Computed values

With rev-vdW-DF2//r2SCAN+rVV10, we obtain for iPrOH adsorbed on hydroxylated wurtzite ZnO(10-10), with 3.0 terminal OH, 3.0 bridging OH and 3.0 H2O per nm² (coverage 0.75 per nm², intact) (remark: not checked against measurements) an adsorption energy, defined as E(adsorbate/surface) − E(surface) − E(free adsorbate) of -0.74 eV.